Computed values

We ran r2SCAN+rVV10 on monoclinic Al<sub>2</sub>Sr<sub>3</sub>As<sub>4</sub> (No. 15) and found that its density is 4.27 g/cm³, its energy above competing phases is -42 meV/atom and its cohesive energy is 4.01 eV/atom. When Al2Sr3As4 (C2/c) is measured, the density is 4.259 g/cm³ (monoclinic, 200 K, from X-ray cell).

We ran RPBE on orthorhombic Nb<sub>4</sub>O<sub>5</sub>(010) (No. 65) (slab: large) and found that its adsorption energy of CO by RPBE is -0.723 eV.

When tetragonal Zn<sub>3</sub>MgSe<sub>4</sub> (No. 121) is calculated with HSEsol, the magnetic moment is 0.00 μB per atom.

When cubic WZnBa<sub>2</sub>O<sub>6</sub> (No. 225) is calculated with HSE06, the calculated least direct gap is 4.56 eV and the calculated band gap with spin-orbit coupling is 4.46 eV.